Calculated properties

crystal	space group	system	theory	remark	substitution energy [eV]
intermetallic MgLaAg2	P6_3/mmc	point defect Au_Ag, 1 of 16 replaced	HSE06	doubtful: it includes the strain energy of another functional's geometry	-1.0
intermetallic CaHfCu4Al2	P-6m2	point defect Mo_Hf, 1 of 4 replaced	PET-OMat-S (machine-learned potential)	-	1.7
Ga4Al2P3Sb3	P3m1	point defect Si_Ga (site 2 of 4), 1 of 12 replaced	PBEsol	doubtful	0.9
AgCu2PS4	Pmn2_1	point defect Ca_Ag, 1 of 4 replaced	r2SCAN+rVV10	doubtful: it includes the strain energy of another functional's geometry	-2.3
CdHg6SeTe6	Imm2	In substituting for Hg (site 1 of 3), 1 in 12	r2SCAN	-	-0.1
Sb6S2Te7	C2/m	point defect P_Te (site 2 of 4), 1 of 21 replaced	HSE06	doubtful: the cells may differ in a second way, such as a distortion that only some of them made, so their differences needn't come from the stated change	1.1
fluorite-type CoSi2	Fm-3m	Mo substituting for Co, 1 in 8	PET-OMat-S (machine-learned potential)	-	1.7
Ti5Ge2Si	Fmmm	point defect Bi_Si, 1 of 4 replaced	TM	doubtful: it includes the strain energy of another functional's geometry	1.1
L12 TiRh3	-	point defect Re_Ti, 1 of 8 replaced	vdW-DF-C09	doubtful: it includes the strain energy of another functional's geometry	1.7
Mg3CuAl3Ge2	P31m	Ni substituting for Ge, 1 in 6	LDA	doubtful: it includes the strain energy of another functional's geometry	-0.2
CaCu2O3	Pmmn	Ga substituting for Cu, 1 in 16	SOGGA	doubtful: it includes the strain energy of another functional's geometry	-2.2
B2 MnPd	-	point defect Nb_Pd, 1 of 16 replaced	AM05	doubtful: it includes the strain energy of another functional's geometry	1.6
intermetallic Au5In9Sn	Cm	point defect Zn_Au (site 1 of 5), 1 of 15 replaced	r2SCAN	-	0.9
GeSi4	I4_1/a	point defect P_Ge, 1 of 8 replaced	OFR2	doubtful: it includes the strain energy of another functional's geometry	0.4
hafnium indium telluride (Hf2InTe4)	P2/m	point defect Ti_Hf (site 1 of 2), 1 of 8 replaced	PBEsol	-	0.3
intermetallic Rh3Sn	Pm-3m	point defect Zn_Sn, 1 of 8 replaced	r2SCAN	doubtful	0.7
Ag2GeSiTe4	Fmm2	point defect In_Ge, 1 of 4 replaced	PBEsol+D3	doubtful: it includes the strain energy of another functional's geometry	-0.5
In3Ga5Se6S2	Pm	point defect Zn_Ga (site 4 of 5), 1 of 10 replaced	HSE06+D3(BJ)	doubtful: it includes the strain energy of another functional's geometry	0.9
V2Si2O7	Fd-3m	F substituting for O (next to 4 V), 1 in 28	r2SCAN+rVV10	doubtful: it includes the strain energy of another functional's geometry	1.3
tantalum vanadium oxide (TaVO5)	Pnma	point defect As_O (site 1 of 4), 1 of 20 replaced	HSE06	doubtful: it includes the strain energy of another functional's geometry	6.9
Al6N2P3As	Cm	point defect Zn_Al (site 6 of 6), 1 of 18 replaced	HSE06	-	1.7
MgAg2TeSe4	Imma	point defect In_Mg, 1 of 4 replaced	LDA	doubtful: it includes the strain energy of another functional's geometry	1.0
intermetallic Pt4Cu3	R3	point defect Au_Pt (site 1 of 2), 1 of 16 replaced	HSE06	-	0.4
intermetallic MgZnSn	Cmc2_1	point defect Li_Zn, 1 of 8 replaced	PET-MAD-S 1.6 (machine-learned potential)	-	-0.5